Computed values

## Ca₂AgZn₅ (P2₁/m)
TM results
average DOS within approximately ±0.4 eV of the Fermi level: 0.473 states/eV per atom

## SbAs₂Se₆(110) surface (C2/c), thickness t = 15.8 Å
optB86b-vdW results
remark: doubtful
average DOS within approximately ±0.2 eV of the Fermi level: 0.241 states/eV per atom

## Sr2AuIn6 (P-3m1), Sn substituting for In, 1 in 36
r2SCAN+rVV10 results
remark: doubtful: the k-mesh, or the interpolation on it, may be too coarse
substitutional energy: -0.1 eV

## BaSr2Sc2O6 (I4/mmm), (101) surface, 12.0 Å film
r2SCAN results
CBM depth below vacuum: 1.6 eV

## CsIBr2 (R-3m)
MACE-MPA-0 (machine-learned potential) results
G_VRH: 3.77 GPa
Young's modulus E in the Hill approximation: 10.15 GPa
C11: 17.60 GPa
C12: 10.60 GPa
C13: 4.13 GPa
C33: 27.07 GPa

## TiTe (P4/nmm)
MACE-MPA-0 (machine-learned potential) results
remark: doubtful: it includes the strain energy of another functional's geometry
ΔEf: -0.7 eV atom⁻¹

## FeSbSe(010) surface (P2₁/c), thickness t = 6.0 Å
HSE06 results
theoretical band gap: 0.5 eV

## La₅Ga₂Sn (I4/mcm), neutral La on the Ga site (LaGa), pure-element reservoirs, 32-atom supercell
WC results
remark: doubtful: it includes the strain energy of another functional's geometry
formation energy: 1.4 eV